Simulation summary

HSE06 predicts that neutral interstitial chlorine in VH4O2Cl2 (#12) (45-atom host supercell) (remark: not the ground state) has a calculated largest Eg near the Fermi energy of 2.845 eV, a net magnetic moment of the simulation cell (spin only) of 14 μ_B and a largest local magnetic moment (spin contribution) of 2.337 μ_B.

GW (G₀W₀@r2SCAN) predicts that sulfur replacing carbon (site 1 of 2) in 4H-SiC (#186) (substituted fraction x = 1/16) has a calculated largest Eg near the Fermi energy of 1.009 eV and a calculated E_gap (HOMO-LUMO) of 1.009 eV. Measurements on undoped SiC (4H, P63mc) find a band gap of 3.26 eV (below 5 K).

HSE06 gives selenium replacing oxygen (5-fold site) in LaO2 (#12) (substituted fraction x = 1/36) a calculated largest Eg near the Fermi energy of 4.287 eV and a calculated E_gap (HOMO-LUMO) of 4.287 eV.

HSE06 predicts that a neutral Te vacancy (next to 4 Cd) in Mg2Cd2ZnTe5 (I-4m2) (50-atom cell) has a calculated largest Eg near the Fermi energy of 2.183 eV and a calculated E_gap (HOMO-LUMO) of 2.183 eV.

r²SCAN gives arsenic replacing tellurium (site 5 of 7) in MgCd5HgTe7 (#1) (substituted fraction x = 1/14) a calculated largest Eg near the Fermi energy of 1.021 eV and a calculated E_gap (HOMO-LUMO) of 0.000 eV.

HSE06+D3(BJ) predicts that Y2I2Cl (#12) has a calculated largest Eg near the Fermi energy of 0.972 eV and a calculated E_gap (HOMO-LUMO) of 0.972 eV.

r2SCANh predicts that iron replacing aluminum in chalcopyrite AgAlSe2 (substituted fraction x = 1/8) has a calculated largest Eg near the Fermi energy of 1.646 eV, a calculated E_gap (HOMO-LUMO) of 1.646 eV, a net magnetic moment of the simulation cell (spin only) of 5 μ_B and a largest local magnetic moment (spin contribution) of 3.825 μ_B. In experiments on undoped AgAlSe2 (chalcopyrite, I-42d), the band gap is 2.55 eV.

HSE06 gives a neutral potassium monovacancy (site 2 of 2) in K2ZnBr4 (#11) (28-atom host supercell) a calculated largest Eg near the Fermi energy of 5.040 eV and a calculated E_gap (HOMO-LUMO) of 0.000 eV.